crystal	system	theory	remark	result
sulfur at the Σ9 (114)[11̄0] symmetric tilt grain boundary in fcc copper	1 solute atom per 1.08 nm²	RPBE	the same calculation in r2SCAN missed its lab check	segregation energy from a substitutional site in bulk Cu (negative if bound) (most stable site) -0.41 eV
Si at the Cu(111)/TaN(0001) coincidence interface with Ta-terminated WC-type TaN	interfacial solute density of one atom per 0.66 nm², 4:3 surface cells in coincidence at 30°, TaN side strained by -0.6% and -0.6%	r2SCAN meta-GGA	not checked against measurements; an idealized interface, with no sites tried inside the TaN	segregation energy from a substitutional site in bulk Cu (negative if bound) (most stable site) -0.58 eV
Co at the coincidence interface between Cu(111) and bilayer graphene	1 solute per 0.66 nm², 12:13 surface-cell coincidence, twist 16.1°, graphene strain -1.5% and -1.5%	r²SCAN+rVV10	not checked against measurements; an idealized interface, with no sites tried inside the graphene	segregation energy from a substitutional site in bulk Cu (negative if bound) (most stable site) 0.01 eV
sulfur segregated at the Cu(001)∥TiN(001) coincidence interface	Cu-site substitutional solute 1.4 Å off the interface plane, 1 solute per 0.83 nm², 13:9 surface-cell ratio, 33.7° in-plane rotation, TiN under 1.5% and 1.5% strain	r2SCAN meta-GGA	not checked against measurements; an idealized interface, with no sites tried inside the TiN	segregation energy from a substitutional site in bulk Cu (negative if bound) -1.49 eV
Ru at the Cu(111)‖3C-SiC(111) coincidence interface, SiC being Si-terminated	interfacial solute density of one atom per 0.72 nm², 13:9 surface cells in coincidence at 13.9°, SiC side strained by -1.4% and -1.4%	DFT (PBEsol)	not checked against measurements; an idealized interface, with no sites tried inside the SiC	segregation energy from a substitutional site in bulk Cu (negative if bound) (most stable site) -0.99 eV
Zr at the Cu(111)/bcc Ta(110) coincidence interface	occupying the Cu lattice site 3.1 Å from the boundary plane, 0.78 nm² of interface per impurity atom, 14:10 surface cell coincidence, in-plane misorientation 10.2°, Ta slab strained by 3.1% and -2.7%	r2SCAN meta-GGA	not checked against measurements; an idealized interface, with no sites tried inside the Ta	segregation energy from a substitutional site in bulk Cu (negative if bound) -0.43 eV
Ti segregant at the coincidence interface between Cu(111) and β-Si₃N₄(0001)	most stable interstitial configuration, interfacial area of 0.50 nm² per solute, 9:1 surface-cell matching, rotated 0°, strains of -0.3% and -0.3% applied to Si₃N₄	r2SCAN meta-GGA	not checked against measurements; an idealized interface, with no sites tried inside the Si3N4	segregation energy from a substitutional site in bulk Cu (negative if bound) -0.56 eV
manganese at the coincidence interface joining the (111) face of copper to the tantalum-terminated (0001) face of trigonal Ta₂N	interfacial solute density of one atom per 0.72 nm², 13:9 surface cells in coincidence at 13.9°, Ta₂N side strained by -1.2% and -1.2%	DFT (PBEsol)	not checked against measurements; an idealized interface, with no sites tried inside the Ta2N	segregation energy from a substitutional site in bulk Cu (negative if bound) (most stable site) -0.07 eV